DFT results

Within DFT (PBEsol), Ti3AlC2 MAX phase is found to have a phonon-limited resistivity at 300 K along the best direction of 11.85 μΩ cm, a ratio of the highest to the lowest resistivity by direction of 5.20, a phonon-limited resistivity at 77 K by Ziman's formula of 1.00 μΩ cm, a rise of the phonon-limited resistivity with temperature at 300 K of 0.458 % per K, a Drude lifetime of the electrons at 300 K of 27.7 fs and a plasma energy in PBEsol of 3.30 eV.
Mg2Cd5In5 (C2/m, #12) was studied in DFT (r2SCAN), where its phonon-limited resistivity at 300 K along the best direction equals 11.63 μΩ cm.